DFT results

## a rearranged form of hydroxylated tetragonal SrTiO3(001), SrO-ended, with OH that bridge two Sr and lattice OH, after adsorbing 5.0 HCl per nm², 1.21 nm² cell
r²SCAN+rVV10 results
remark: a rebuilt layer, which a real surface needn't reach; from a provisional projection
mean ICOHP of the intact back bonds to Sr, Ti before the modification (surface O bonded to 1 H of the added atoms): -2.61 eV
mean ICOHP of the intact back bonds to Sr, Ti after the modification (surface O bonded to 1 H of the added atoms): -1.55 eV